{"compound": "Ca2CdSi", "space_group": "Fm-3m, No. 225", "method": "DFT-PBEsol", "remark": "without LO-TO splitting", "highest Γ-point phonon frequency [1/cm]": 201}
{"compound": "ZrSnPtS6", "space_group": "P3m1, No. 156", "method": "rVV10", "remark": "without LO-TO splitting", "highest Γ-point phonon frequency [1/cm]": 339}